First-principles data

## CsDy(SO4)2 (P-3, #147)
r²SCAN results
ΔH_f: -2.27 eV/atom

## Ba3Pd2ScO9 (P-3m1, #164)
r²SCAN results
D(E_F): 0.54 per eV per atom